According to PET-MAD-S 1.6 (machine-learned potential), tetragonal CuZrHf [I4mm] has a polycrystalline shear modulus in the Voigt-Reuss-Hill approximation of 46.30 GPa, a Young's modulus (Voigt–Reuss–Hill average) of 120.8 GPa, a second-order elastic constant C11 of 146.3 GPa, a second-order elastic constant C12 of 62.30 GPa, a second-order elastic constant C13 of 90.14 GPa and a second-order elastic constant C33 of 160.0 GPa. At the PET-OMat-S (machine-learned potential) level, cubic ordered AlAs0.25P0.75 [Pm-3m] shows a polycrystalline shear modulus in the Voigt-Reuss-Hill approximation of 46.52 GPa, a Young's modulus (Voigt–Reuss–Hill average) of 118.6 GPa, a max. Γ phonon freq. (computed cell) of 278.7 cm⁻¹, a ΔH_mix relative to AlAs (Fm-3m) and AlP (Fm-3m) of 15.21 meV per atom, a Poisson's ratio (Voigt–Reuss–Hill average) of 0.275 and a longitudinal sound velocity vl (polycrystalline) of 6.665 km/s. At the PBEsol level, monoclinic ordered In0.25Ga0.75As0.25P0.25Sb0.5 [Cm] (remark: doubtful) shows a polycrystalline shear modulus in the Voigt-Reuss-Hill approximation of 32.61 GPa, a Young's modulus (Voigt–Reuss–Hill average) of 82.38 GPa, a Poisson's ratio (Voigt–Reuss–Hill average) of 0.263, an empirically estimated Vickers hardness of 4.923 GPa, a longitudinal sound velocity vl (polycrystalline) of 4.359 km/s and a transverse acoustic velocity vT in polycrystalline form of 2.470 km/s. According to MACE-MPA-0 (machine-learned potential), In2Al5 [R-3m] has a polycrystalline shear modulus in the Voigt-Reuss-Hill approximation of 10.78 GPa, a Young's modulus (Voigt–Reuss–Hill average) of 30.31 GPa, a second-order elastic constant C11 of 61.19 GPa, a second-order elastic constant C12 of 43.75 GPa, a second-order elastic constant C13 of 49.69 GPa and a second-order elastic constant C33 of 80.82 GPa. According to PET-OMat-S (machine-learned potential), orthorhombic AlGaPN [I212121] has a polycrystalline shear modulus in the Voigt-Reuss-Hill approximation of 68.14 GPa, a Young's modulus (Voigt–Reuss–Hill average) of 170.8 GPa, a max. Γ phonon freq. (computed cell) of 613.1 cm⁻¹ and a ΔH_mix relative to GaAlP2 (P-4m2) and GaAlN2 (P-4m2) of 147.1 meV per atom. At the MACE-MPA-0 (machine-learned potential) level, cubic Ag3Al [Pm-3m] shows a polycrystalline shear modulus in the Voigt-Reuss-Hill approximation of 25.80 GPa, a Young's modulus (Voigt–Reuss–Hill average) of 70.06 GPa, a ΔE_mix vs. Fm-3m Ag and Fm-3m Al of -47.97 meV per atom, a Poisson's ratio (Voigt–Reuss–Hill average) of 0.358, a longitudinal sound velocity vl (polycrystalline) of 3.708 km/s and a transverse acoustic velocity vT in polycrystalline form of 1.746 km/s. At the MACE-MPA-0 (machine-learned potential) level, monoclinic Sn5Sb [Cm] shows a polycrystalline shear modulus in the Voigt-Reuss-Hill approximation of 13.30 GPa and a Young's modulus (Voigt–Reuss–Hill average) of 36.45 GPa. At the PBE level, Ba3Sr3Pb2O2 [P-4m2] (remark: doubtful) shows a polycrystalline shear modulus in the Voigt-Reuss-Hill approximation of 27.31 GPa, a Young's modulus (Voigt–Reuss–Hill average) of 65.90 GPa, a second-order elastic constant C11 of 69.17 GPa, a second-order elastic constant C12 of 21.65 GPa, a second-order elastic constant C13 of 21.39 GPa and a second-order elastic constant C33 of 69.43 GPa. At the PET-OMat-S (machine-learned potential) level, cubic RuCo3 [Pm-3m] shows a polycrystalline shear modulus in the Voigt-Reuss-Hill approximation of 106.7 GPa, a Young's modulus (Voigt–Reuss–Hill average) of 242.9 GPa, a max. Γ phonon freq. (computed cell) of 215.7 cm⁻¹, a ΔE_mix vs. Fm-3m Co and Fm-3m Ru of 127.8 meV per atom, a Poisson's ratio (Voigt–Reuss–Hill average) of 0.138 and a longitudinal sound velocity vl (polycrystalline) of 5.039 km/s. At the PET-OMAD-S (machine-learned potential) level, monoclinic GaAlIn3ScN6 [Cm] shows a polycrystalline shear modulus in the Voigt-Reuss-Hill approximation of 58.73 GPa, a Young's modulus (Voigt–Reuss–Hill average) of 155.7 GPa, a max. Γ phonon freq. (computed cell) of 674.4 cm⁻¹ and a ΔH_mix relative to ScIn3Al2N6 (Cm) and ScIn3Ga2N6 (Cm) of -0.446 meV per atom. At the PET-OMAD-S (machine-learned potential) level, monoclinic ordered Mg0.5Zn0.25Hg0.25Se0.25Te0.75 [Pm] shows a polycrystalline shear modulus in the Voigt-Reuss-Hill approximation of 13.49 GPa, a Young's modulus (Voigt–Reuss–Hill average) of 36.43 GPa, a max. Γ phonon freq. (computed cell) of 284.3 cm⁻¹ and a ΔH_mix relative to Mg2Hg2SeTe3 (Pm) and Mg2Zn2SeTe3 (Pm) of 6.109 meV per atom. According to MACE-MPA-0 (machine-learned potential), triclinic PbSnAl2Y4Si4 [P-1] has a polycrystalline shear modulus in the Voigt-Reuss-Hill approximation of 37.97 GPa, a Young's modulus (Voigt–Reuss–Hill average) of 96.51 GPa, a max. Γ phonon freq. (computed cell) of 290.6 cm⁻¹ and a ΔH_mix relative to Y2AlSnSi2 (C2/m) and Y2AlPbSi2 (C2/m) of 4.716 meV per atom. At the SevenNet-0+D3(BJ) (machine-learned potential) level, MgCdHgO3 [Cm] shows a polycrystalline shear modulus in the Voigt-Reuss-Hill approximation of 18.48 GPa, a Young's modulus (Voigt–Reuss–Hill average) of 52.16 GPa, a max. Γ phonon freq. (computed cell) of 514.8 cm⁻¹, a Poisson's ratio (Voigt–Reuss–Hill average) of 0.411, a longitudinal sound velocity vl (polycrystalline) of 4.198 km/s and a transverse acoustic velocity vT in polycrystalline form of 1.629 km/s. At the PET-OMat-S (machine-learned potential) level, orthorhombic AlZnPt5Pd [I212121] shows a polycrystalline shear modulus in the Voigt-Reuss-Hill approximation of 60.71 GPa, a Young's modulus (Voigt–Reuss–Hill average) of 164.9 GPa, a max. Γ phonon freq. (computed cell) of 231.2 cm⁻¹, a ΔH_mix relative to Pt6ZnAl (P4/mmm) and Pd6ZnAl (P4/mmm) of -5.547 meV per atom, a Poisson's ratio (Voigt–Reuss–Hill average) of 0.358 and a longitudinal sound velocity vl (polycrystalline) of 4.115 km/s. According to PET-OMat-S (machine-learned potential), orthorhombic Co2WVSi2 [Pmc21] has a polycrystalline shear modulus in the Voigt-Reuss-Hill approximation of 124.8 GPa, a Young's modulus (Voigt–Reuss–Hill average) of 317.4 GPa, a Poisson's ratio (Voigt–Reuss–Hill average) of 0.272, a longitudinal sound velocity vl (polycrystalline) of 6.591 km/s, a transverse acoustic velocity vT in polycrystalline form of 3.689 km/s and an elastic Debye temperature θD of 529.0 K. According to MACE-MPA-0 (machine-learned potential), orthorhombic ordered AlP0.5As0.5 [Pmn21] has a polycrystalline shear modulus in the Voigt-Reuss-Hill approximation of 39.90 GPa, a Young's modulus (Voigt–Reuss–Hill average) of 104.3 GPa, a Poisson's ratio (Voigt–Reuss–Hill average) of 0.308, an empirically estimated Vickers hardness of 6.024 GPa, a longitudinal sound velocity vl (polycrystalline) of 6.891 km/s and a transverse acoustic velocity vT in polycrystalline form of 3.632 km/s. At the PBEsol level, trigonal ordered Sc0.5In0.5N [P3m1] shows a polycrystalline shear modulus in the Voigt-Reuss-Hill approximation of 47.10 GPa, a Young's modulus (Voigt–Reuss–Hill average) of 127.0 GPa, a second-order elastic constant C11 of 225.8 GPa, a second-order elastic constant C12 of 125.2 GPa and a second-order elastic constant C13 of 107.6 GPa. According to PBEsol, cubic Cd4S3O [Pm-3m] has a polycrystalline shear modulus in the Voigt-Reuss-Hill approximation of 39.22 GPa, a Young's modulus (Voigt–Reuss–Hill average) of 103.0 GPa, a max. Γ phonon freq. (computed cell) of 287.0 cm⁻¹, a Poisson's ratio (Voigt–Reuss–Hill average) of 0.313, a longitudinal sound velocity vl (polycrystalline) of 4.725 km/s and a transverse acoustic velocity vT in polycrystalline form of 2.467 km/s. According to PET-OMat-S (machine-learned potential), rhombohedral Al4CuRu [R-3m] has a polycrystalline shear modulus in the Voigt-Reuss-Hill approximation of 30.93 GPa, a Young's modulus (Voigt–Reuss–Hill average) of 84.48 GPa, a second-order elastic constant C11 of 144.8 GPa, a second-order elastic constant C12 of 82.24 GPa, a second-order elastic constant C13 of 81.83 GPa and a second-order elastic constant C33 of 163.4 GPa. At the AM05 level, Hg4Se3S [P-43m] (remark: doubtful) shows a polycrystalline shear modulus in the Voigt-Reuss-Hill approximation of 11.24 GPa, a Young's modulus (Voigt–Reuss–Hill average) of 31.42 GPa, a Poisson's ratio (Voigt–Reuss–Hill average) of 0.398, a longitudinal sound velocity vl (polycrystalline) of 2.947 km/s, a transverse acoustic velocity vT in polycrystalline form of 1.213 km/s and an elastic Debye temperature θD of 132.9 K. According to MACE-MPA-0 (machine-learned potential), monoclinic Fe2SbAsS2 [Pc] has a polycrystalline shear modulus in the Voigt-Reuss-Hill approximation of 89.45 GPa, a Young's modulus (Voigt–Reuss–Hill average) of 218.0 GPa, a Poisson's ratio (Voigt–Reuss–Hill average) of 0.218, a longitudinal sound velocity vl (polycrystalline) of 6.105 km/s, a transverse acoustic velocity vT in polycrystalline form of 3.665 km/s and an elastic Debye temperature θD of 484.3 K. According to PET-OMat-S (machine-learned potential), ZrMn4Al8 [I4/mmm] has a polycrystalline shear modulus in the Voigt-Reuss-Hill approximation of 84.36 GPa, a Young's modulus (Voigt–Reuss–Hill average) of 206.4 GPa, a second-order elastic constant C11 of 282.7 GPa, a second-order elastic constant C12 of 44.38 GPa, a second-order elastic constant C13 of 63.46 GPa and a second-order elastic constant C33 of 215.2 GPa. At the PET-MAD-S 1.6 (machine-learned potential) level, orthorhombic ordered PtGe0.5Si0.5 [Pmma] shows a polycrystalline shear modulus in the Voigt-Reuss-Hill approximation of 40.19 GPa and a Young's modulus (Voigt–Reuss–Hill average) of 111.0 GPa. At the PET-OMat-S (machine-learned potential) level, monoclinic ordered Rb0.5K0.5LaTe2 [C2/m] shows a polycrystalline shear modulus in the Voigt-Reuss-Hill approximation of 13.59 GPa, a Young's modulus (Voigt–Reuss–Hill average) of 34.30 GPa, a Poisson's ratio (Voigt–Reuss–Hill average) of 0.262, a longitudinal sound velocity vl (polycrystalline) of 3.010 km/s, a transverse acoustic velocity vT in polycrystalline form of 1.711 km/s and an elastic Debye temperature θD of 164.5 K.